When H at an interstitial site in In2 Se6 Zn3 in R3 is calculated with r²SCAN+rVV10 with HSE06 band edges, the transition level ε(+/-) measured from the VBM is 1.53 eV and the transition level ε(+/-) measured down from the CBM is 0.35 eV.